Simulation summary

Calculations on Bi₃PTe₆ (space group #160) with r2SCAN+rVV10 yield a formation energy of -0.11 eV per atom.
With PET-OMat-S (machine-learned potential), we obtain for the Zr-Fe-Co compound Zr₄FeCo (space group #97) a formation energy of -0.20 eV per atom.
Calculations on the strontium lead zirconium oxide SrPbZr₃O₈ (space group #8) with r2SCAN+rVV10 yield a formation energy of -3.27 eV per atom.
With optB86b-vdW, we obtain for the Mn-Ga compound Mn₅Ga (space group #65) (remark: doubtful: it includes the strain energy of another functional's geometry) a formation energy of -0.06 eV per atom.
With SevenNet-l3i5 (machine-learned potential), we obtain for CaAuAs (space group P63mc) a formation energy of -0.88 eV per atom.
Calculations on Mg₃Cd₄S₂Se₅ (space group #160) with DFT-PBEsol yield a formation energy of -0.84 eV per atom.
Calculations on Sn4GePb3 (space group P3m1) with DFT (LDA) (remark: doubtful: it includes the strain energy of another functional's geometry) yield a formation energy of 0.20 eV per atom.
With WC, we obtain for the yttrium tin tungsten sulfide Y₄SnWS₂ (space group #10) a formation energy of -0.95 eV per atom.
Calculations on Sc2Rh6B (space group Fm-3m) with DFT-r2SCAN yield a formation energy of -0.82 eV per atom.
With vdW-DF-C09, we obtain for the Fe-Pt compound FePt₈ (space group #139) (remark: doubtful: it includes the strain energy of another functional's geometry) a formation energy of -0.11 eV per atom.
With DFT-PBEsol, we obtain for the Ti-Nb-Ru compound Ti₂NbRu₃ (space group #38) a formation energy of -0.21 eV per atom.
Calculations on CuPb₂O₂ClBr (space group #107) with AM05 yield a formation energy of -0.97 eV per atom.
With vdW-DF-cx, we obtain for AgCuSi₄P₆ (space group #8) (remark: doubtful: it includes the strain energy of another functional's geometry) a formation energy of -0.15 eV per atom.
With SevenNet-0 (machine-learned potential), we obtain for Mg₂PbAs₂O₈ (space group #148) a formation energy of -1.80 eV per atom.
Calculations on the U-Ir-Ga compound UIrGa₅ (space group #123) with SevenNet-l3i5 (machine-learned potential) yield a formation energy of -0.43 eV per atom.
With DFT-r2SCAN, we obtain for ordered Sn₀.₈Ge₀.₂Te (space group #139) a formation energy of -0.20 eV per atom.